When a neutral V vacancy in VSnO4 in Cmmm (24-atom cell) is calculated with PBEsol (remark: doubtful), the density of electronic states g(E) within roughly 0.4 eV on either side of the Fermi level is 0.334 states/eV per atom and the largest single-site spin moment (m_max) is 0.044 Bohr magnetons.
When hexagonal ZrN (zirconium nitride) in P6₃/mmc, no. 194 is calculated with SCAN, the density of electronic states g(E) within roughly 0.4 eV on either side of the Fermi level is 0.254 states/eV per atom.
We ran WC on tetragonal ZnNi₃Fe₂ in P4/mmm, no. 123 and found that its density of electronic states g(E) within roughly 0.4 eV on either side of the Fermi level is 1.264 states/eV per atom, its spin polarisation near the Fermi level is -11.67 % and its largest single-site spin moment (m_max) is 2.595 Bohr magnetons.
When N substituting for O in AgO in P42/mmc (12.5% N) is calculated with PBEsol, the density of electronic states g(E) within roughly 0.4 eV on either side of the Fermi level is 0.438 states/eV per atom.
We ran PBE on monoclinic Sn₂InAu₂Ag₃ in Pm, no. 6 and found that its density of electronic states g(E) within roughly 0.4 eV on either side of the Fermi level is 0.327 states/eV per atom.
We ran PBE+D3(BJ) on substitutional P on the S site (site 2 of 3) in trigonal ZrGeS₃Se in P3m1, no. 156 (16.7% P doping) and found that its density of electronic states g(E) within roughly 0.4 eV on either side of the Fermi level is 0.276 states/eV per atom.
When neutral H in an interstitial position in rhombohedral CaB₃C₃ in R3m, no. 160 (28-atom simulation cell) is calculated with PBEsol, the density of electronic states g(E) within roughly 0.4 eV on either side of the Fermi level is 0.257 states/eV per atom.
When WB in C2/c is calculated with r2SCAN, the density of electronic states g(E) within roughly 0.4 eV on either side of the Fermi level is 0.287 states/eV per atom.
We ran r2SCAN on monoclinic NiPd₂IrGe₂ in P2₁/m, no. 11 and found that its density of electronic states g(E) within roughly 0.4 eV on either side of the Fermi level is 0.362 states/eV per atom.
When substitutional Sb on the Ge site (site 4 of 5) in orthorhombic PbGe₇ in Pmm2, no. 25 (site fraction 1/28) is calculated with r2SCAN, the density of electronic states g(E) within roughly 0.4 eV on either side of the Fermi level is 0.132 states/eV per atom.
When La2LiAg3 in R-3m is calculated with vdW-DF-C09, the density of electronic states g(E) within roughly 0.4 eV on either side of the Fermi level is 1.017 states/eV per atom and the highest zone-center phonon frequency of the computed cell is 350.2 1/cm.
When a neutral Ir self-interstitial in hexagonal close-packed iridium (36-atom simulation cell) is calculated with PBEsol, the density of electronic states g(E) within roughly 0.4 eV on either side of the Fermi level is 1.115 states/eV per atom.
We ran PBEsol on monoclinic TaAsP in Cm, no. 8 and found that its density of electronic states g(E) within roughly 0.4 eV on either side of the Fermi level is 0.119 states/eV per atom.
When cubic TlNa₃Te₃ in Pm3̄m, no. 221 is calculated with PBE (remark: doubtful), the density of electronic states g(E) within roughly 0.4 eV on either side of the Fermi level is 0.489 states/eV per atom.
When trigonal ordered Hf₀.₅Zr₀.₅ in P3̄m1, no. 164 is calculated with PBE, the density of electronic states g(E) within roughly 0.4 eV on either side of the Fermi level is 0.953 states/eV per atom.
When substitutional B on the C site (site 2 of 4) in trigonal NbSi₃C₄ in P3m1, no. 156 (site fraction 1/16) is calculated with BLYP, the density of electronic states g(E) within roughly 0.4 eV on either side of the Fermi level is 0.270 states/eV per atom.
We ran PBEsol on neutral Al on the Cu site in tetragonal Al₅CuMoW in P4/mmm, no. 123 (32-atom simulation cell) (remark: doubtful) and found that its density of electronic states g(E) within roughly 0.4 eV on either side of the Fermi level is 0.247 states/eV per atom.
When hexagonal BiInNi₃ in P6̄m2, no. 187 is calculated with PBE, the density of electronic states g(E) within roughly 0.4 eV on either side of the Fermi level is 0.696 states/eV per atom.
When V substituting for Ta (site 1 of 3) in Zr2Ta5C7 in P-1 (1 in 10) is calculated with PBE, the density of electronic states g(E) within roughly 0.4 eV on either side of the Fermi level is 0.320 states/eV per atom.
When a neutral S vacancy in Ni3S4 in Fd-3m (28-atom cell) is calculated with PBEsol, the density of electronic states g(E) within roughly 0.4 eV on either side of the Fermi level is 0.536 states/eV per atom.
We ran PBEsol on a neutral N vacancy (site 3 of 3) in rhombohedral HfTi₃CN₃ in R3m, no. 160 ((0001)-oriented, in-plane biaxial strain of +4.5%, supercell size 32 atoms) and found that its density of electronic states g(E) within roughly 0.4 eV on either side of the Fermi level is 0.372 states/eV per atom.
We ran r2SCAN+D3(BJ)-ATM on a neutral N vacancy (site 2 of 3) in rhombohedral ordered Zr₀.₂Ti₀.₈N in R3̄m, no. 166 (40-atom simulation cell) and found that its density of electronic states g(E) within roughly 0.4 eV on either side of the Fermi level is 0.400 states/eV per atom.
When neutral Ge on the Si site (next to 2 Ge, 2 Si and 8 Ti) in monoclinic ordered TiSi₀.₇₅Ge₀.₂₅ in P2/m, no. 10 (32-atom simulation cell) is calculated with rev-vdW-DF2, the density of electronic states g(E) within roughly 0.4 eV on either side of the Fermi level is 0.633 states/eV per atom.
When substitutional Hg on the In site in triclinic InPd₂Sr₂ in P1̄, no. 2 (site fraction 1/6) is calculated with PBE, the density of electronic states g(E) within roughly 0.4 eV on either side of the Fermi level is 0.467 states/eV per atom.
We ran PBE on substitutional Cl on the O site (site 1 of 7) in monoclinic Ti₆Ba₂O₁₃ in C2/m, no. 12 (3.85% Cl doping) and found that its density of electronic states g(E) within roughly 0.4 eV on either side of the Fermi level is 0.237 states/eV per atom.
When substitutional Zr on the Ti site in tetragonal ordered Hf₀.₅Ti₀.₅N in P4/mmm, no. 123 (25% Zr doping) is calculated with PBE, the density of electronic states g(E) within roughly 0.4 eV on either side of the Fermi level is 0.397 states/eV per atom.
We ran LDA on a neutral Ta vacancy (site 1 of 3) in HfTa2C3 in P-3m1 (48-atom cell) and found that its density of electronic states g(E) within roughly 0.4 eV on either side of the Fermi level is 0.278 states/eV per atom.
We ran LDA on hexagonal WTaN₂ in P6̄m2, no. 187 and found that its density of electronic states g(E) within roughly 0.4 eV on either side of the Fermi level is 0.380 states/eV per atom.
When B2 ruthenium aluminide in Pm3̄m, no. 221 is calculated with WC, the density of electronic states g(E) within roughly 0.4 eV on either side of the Fermi level is 0.744 states/eV per atom.
We ran LDA on substitutional Ge on the Sb site in hexagonal SbVS₄ in P6̄m2, no. 187 (site fraction 1/4) and found that its density of electronic states g(E) within roughly 0.4 eV on either side of the Fermi level is 0.593 states/eV per atom, its spin polarisation near the Fermi level is -6.69 % and its largest single-site spin moment (m_max) is 0.316 Bohr magnetons.
When monoclinic WTi₃Si₈ in C2, no. 5 is calculated with r2SCAN, the density of electronic states g(E) within roughly 0.4 eV on either side of the Fermi level is 0.376 states/eV per atom.
We ran LDA on orthorhombic IrTaO₄ in Pmn2₁, no. 31 and found that its density of electronic states g(E) within roughly 0.4 eV on either side of the Fermi level is 0.337 states/eV per atom.